| Compound | Case | Method | Remark | Result |
|---|---|---|---|---|
| CCO adsorbed on Mo(110) | - | rev-vdW-DF2 | - | q_ads (Bader) -1.46 e; ΔΦ upon adsorption (1 adsorbate per 1.12 nm²) 0.28 eV; highest adsorbate normal-mode frequency (harmonic approximation) 1521 1/cm |
| CH3CHCH2 adsorbed on Co/Si-terminated CoSi(100) precovered with 15.4 Si per nm² | 1.17 nm² cell | rev-vdW-DF2 | the surface itself rearranges | q_ads (Bader) -1.22 e; change in surface work function after adsorption -0.28 eV; highest adsorbate normal-mode frequency (harmonic approximation) 2986 1/cm |
| AlCl₂* on W(110) | - | rev-vdW-DF2 | a pose with a barely broken bond is lower; some starts fell apart, so it may be short-lived | q_ads (Bader) -0.11 e; ΔΦ upon adsorption (1 adsorbate per 1.14 nm²) -0.19 eV; highest adsorbate normal-mode frequency (harmonic approximation) 387 1/cm |
| SiHCl3 adsorbed on amorphous InGaZnO4 with 6.9 OH per nm² | coverage 0.86 per nm², intact | r²SCAN+rVV10 | one small patch, and a learned potential made the glass; the surface is metastable, as it has a lower form; at best metastable, as a reacted form is lower in r2SCAN+rVV10; a bond of the surface opens | adsorbate net charge from Bader analysis 0.09 e; ΔE_vac on adsorption 0.60 eV |
| SiF₂ adsorbed on silanol-terminated α-cristobalite SiO₂(101), 4.9 single (non-geminal) silanols per nm² | molecularly adsorbed at 0.61 per nm² | r²SCAN+rVV10 | at best metastable, as a reacted form is lower in r2SCAN+rVV10 | adsorbate net charge from Bader analysis -0.01 e; ΔE_vac on adsorption 0.20 eV |
| SiMe4 adsorbed on bare AlN(10-10) | molecularly adsorbed at 1.08 per nm² | r²SCAN+rVV10 | at best metastable, as a reacted form is lower in r2SCAN+rVV10 | adsorbate net charge from Bader analysis -0.10 e; ΔE_vac on adsorption -0.96 eV |
| AlH₂* on Rh(111) | - | rev-vdW-DF2 | a bond is so stretched that an adsorbate may be little more than its pieces | q_ads (Bader) 1.08 e; ΔΦ upon adsorption (1 adsorbate per 1.01 nm²) -0.05 eV; highest adsorbate normal-mode frequency (harmonic approximation) 1879 1/cm |
| HfF₄ adsorbed on Ru(0001) bearing a monolayer H overlayer in fcc hollows | molecularly adsorbed at 0.99 per nm² | r²SCAN+rVV10 | - | adsorbate net charge from Bader analysis -0.06 e; Φ(with adsorbate) − Φ(without adsorbate) 0.29 eV |
| Si(OEt)4 adsorbed on bare β-Ga2O3(010) | molecularly adsorbed at 0.73 per nm² | r²SCAN+rVV10 | the surface is metastable, as it has a lower form; a bond of the surface opens | adsorbate net charge from Bader analysis 0.33 e; ΔE_vac on adsorption -0.85 eV |
| Mo(CH3C(CH2)(CH3)N)((CH3)3CN)(N(CH3)2)2 adsorbed on Si-terminated hexagonal MoSi2(10-11) | - | rev-vdW-DF2 | some starts fell apart, so it may be short-lived | q_ads (Bader) -2.51 e; ΔΦ upon adsorption (1 adsorbate per 1.78 nm²) -1.38 eV; highest adsorbate normal-mode frequency (harmonic approximation) 3098 1/cm |
| CHC(C)NCHC adsorbed on Ni(111) | - | rev-vdW-DF2 | - | q_ads (Bader) -1.14 e; ΔΦ upon adsorption (1 adsorbate per 0.85 nm²) -0.17 eV; highest adsorbate normal-mode frequency (harmonic approximation) 3000 1/cm |
| adsorbed Ir(CH₃C(O)CC(CH₃)O) on Ir(211) | - | rev-vdW-DF2 | - | q_ads (Bader) -0.50 e; ΔΦ upon adsorption (1 adsorbate per 1.09 nm²) -0.77 eV; highest adsorbate normal-mode frequency (harmonic approximation) 3061 1/cm |
| benzotriazole adsorbed on 4H-SiC(0001), with one OH on each top Si atom | molecularly adsorbed at 1.02 per nm² | r²SCAN+rVV10 | an idealized termination | adsorbate net charge from Bader analysis 0.02 e; ΔE_vac on adsorption 0.00 eV |
| ClF₃ precursor or reactant on a fluorinated monoclinic HfO₂(1̄11) surface with 18.3 fluorine atoms per nm² | molecularly adsorbed at 0.76 per nm² | r²SCAN+rVV10 | partly dissociated, with a bond stretched by over 18%; the surface is metastable, as it has a lower form; a bond of the surface opens | adsorbate net charge from Bader analysis 0.02 e; ΔE_vac on adsorption -0.61 eV |
| Mo(CO)₆ on the bare InP(110) surface | molecularly adsorbed at 0.68 per nm² | r²SCAN+rVV10 | - | adsorbate net charge from Bader analysis -0.06 e; ΔE_vac on adsorption -0.40 eV |
| SiMeCl3 adsorbed on amorphous Al2O3 with 7.2 OH per nm² | coverage 0.90 per nm², intact | r²SCAN+rVV10 | one small patch, and a learned potential made the glass; the surface is metastable, as it has a lower form; at best metastable, as a reacted form is lower in r2SCAN+rVV10; a bond of the surface opens | adsorbate net charge from Bader analysis 0.00 e; ΔE_vac on adsorption 0.46 eV |
| SiH₄ adsorption on the pristine 2×1 diamond(100) surface with symmetric dimers | molecularly adsorbed at 0.99 per nm² | r²SCAN+rVV10 | a lower magnetic state wasn't used; at best metastable, as a reacted form is lower in r2SCAN+rVV10 | adsorbate net charge from Bader analysis 0.00 e; ΔE_vac on adsorption -0.08 eV |
| dimethylaminotrimethylsilane (DMATMS) inhibitor on uncovered Cu(100) | molecularly adsorbed at 0.99 per nm² | r²SCAN+rVV10 | - | adsorbate net charge from Bader analysis -0.01 e; Φ(with adsorbate) − Φ(without adsorbate) -1.22 eV |
| NO adsorbed on bare bixbyite Y2O3(111) | coverage 0.52 per nm², intact | r²SCAN+rVV10 | - | adsorbate net charge from Bader analysis -0.19 e; ΔE_vac on adsorption 0.10 eV; absolute value of the Hirshfeld magnetic moment on the adsorbate 0.94 Bohr magnetons |
| CH₂CHC* on the Mo/N-terminated β-Mo₂N(001) surface | - | rev-vdW-DF2 | the program warned about an electronic state | q_ads (Bader) -1.10 e; ΔΦ upon adsorption (1 adsorbate per 1.08 nm²) -0.08 eV; highest adsorbate normal-mode frequency (harmonic approximation) 3107 1/cm |
| Ti(OiPr)4 adsorbed on bare TiN(100) | molecularly adsorbed at 0.56 per nm² | r²SCAN+rVV10 | - | adsorbate net charge from Bader analysis -0.84 e; Φ(with adsorbate) − Φ(without adsorbate) -0.47 eV |
| HI adsorbed on bare CoSi2(111), ending in a Si-Co-Si trilayer | coverage 0.91 per nm², intact | r²SCAN+rVV10 | at best metastable, as a reacted form is lower in r2SCAN+rVV10 | adsorbate net charge from Bader analysis 0.14 e; Φ(with adsorbate) − Φ(without adsorbate) -0.69 eV |
| PH2 adsorbed on Ni-terminated δ-Ni2Si(100) (axes b < a < c) | - | rev-vdW-DF2 | - | q_ads (Bader) -0.06 e; ΔΦ upon adsorption (1 adsorbate per 1.05 nm²) -0.10 eV; highest adsorbate normal-mode frequency (harmonic approximation) 2322 1/cm |
| NH3 adsorbed on bare θ-TaN(0001), ending in Ta | coverage 1.12 per nm², intact | r²SCAN+rVV10 | the surface is metastable, as it has a lower form | adsorbate net charge from Bader analysis 0.04 e; Φ(with adsorbate) − Φ(without adsorbate) -1.01 eV |